DFT results

[r²SCAN+rVV10] 2×1-reconstructed clean Ge(001), reaction PH3(g) → PH2* + H* (dissociative adsorption) at the two atoms of one dimer (bare Ge and bare Ge), 2.56 nm² supercell (remark: this method missed its lab check on barriers): activation energy with respect to the adsorbed reactant = 0.85 eV, ΔE_TS with reactants at infinite separation as reference = -0.19 eV, reverse barrier = 1.38 eV
[rev-vdW-DF2//r²SCAN+rVV10] Si(111), with one H on each top Si atom, etch step (*Si)SiH3 + HF(g) + H2O(g) → *SiH + H2O(g) + SiH3F(g) (HF breaking the last Si-Si back bond, with H2O as the proton's relay), 1.15 nm² cell (remark: r2SCAN+rVV10 missed its lab check on barriers): reaction barrier measured from the adsorbed initial state = 1.25 eV, saddle-point energy relative to the separated-reactant asymptote = 0.58 eV, reverse activation energy relative to the adsorbed products = 1.81 eV
[RPBE//r²SCAN+rVV10] bare WC(0001), ending in W, reaction SiMe3(NMe2) → SiC4H12N* + CH3* (SiMe3(NMe2) = (dimethylamino)trimethylsilane), surface cell area 0.88 nm² (remark: r2SCAN+rVV10 missed its lab check on barriers; a lower, reacted state exists): energy barrier with respect to the adsorbed state = 0.95 eV
[ωB97M-V//r²SCAN+rVV10] hydroxylated α-cristobalite SiO2(101) with 4.9 single silanols per nm², reaction O-H* + SiHCl3 → O-SiHCl2* + HCl (first ligand exchange), 1.63 nm² supercell (remark: r2SCAN+rVV10 missed its lab check on barriers): activation energy with respect to the adsorbed reactant = 0.79 eV, ΔE_TS with reactants at infinite separation as reference = 0.34 eV, reverse activation energy from the adsorbed products = 1.12 eV, overall barrier height, largest energy difference between any state and a later, higher one, counting desorption = 0.79 eV
[optB88-vdW//r²SCAN+rVV10] bare TiN(100), reaction [C5H4N]* + Ru(dmbd)(CO)3 → [C5H4N]Ru(dmbd)(CO)2* + CO (Ru(dmbd)(CO)3 = tricarbonyl(2,3-dimethylbutadiene)ruthenium) at a full inhibitor layer of pyridine (bound by pyridine → C5H4N* + ½ H2; 4.5 per nm²), 1.78 nm² cell (remark: not checked against measurements; a structure isn't fully relaxed; from a constrained structure, not a true saddle; its electronic state is in doubt): energy barrier with respect to the adsorbed state = 6.27 eV
[r²SCAN+rVV10] amorphous Al2O3 surface bearing 7.2 OH groups per nm², reaction OH* + HCOOH → O2CH* + H2O, surface cell area 1.11 nm² (remark: this method missed its lab check on barriers; includes a surface proton's move; one patch of a glass that a learned potential made; the slab has a lower form): energy barrier with respect to the adsorbed state = 0.13 eV
[HSE06-D3(BJ)//r²SCAN+rVV10 with a ωB97M-V cluster correction] Si0.5Ge0.5(100)-2×1 with one F saturating the dangling bond of each dimer atom, etch step (*Ge)(*GeF)(*Si)SiF + HF(g) → (*GeF)(*Si)SiF2 + *GeH (HF breaking the Si-Ge back bond), reacting Si initially bonded to F (1.59 Å), Si (2.35 Å), Ge (2.39 Å) and Ge (2.47 Å), breaking the 2.39 Å bond, cell area 1.22 nm² (remark: r2SCAN+rVV10 missed its lab check on barriers; one random arrangement of the alloy): reaction barrier measured from the adsorbed initial state = 1.68 eV, saddle-point energy relative to the separated-reactant asymptote = 1.20 eV, reverse barrier = 1.82 eV
[r²SCAN+rVV10] amorphous HfO2 with 6.7 OH per nm², reaction C6H12BO3* + H* → C6H13BO3 at a full inhibitor layer of pinacolborane (bound by HBpin + H* → BC6H12O2* + H2; 3.3 per nm²), 1.19 nm² cell (remark: this method missed its lab check on layers' densities and losses; one patch of a glass that a learned potential made): activation energy barrier = 1.15 eV, reaction energy excluding product desorption = 0.70 eV, reaction energy including product desorption = 2.22 eV, byproduct desorption energy, E_des = 1.52 eV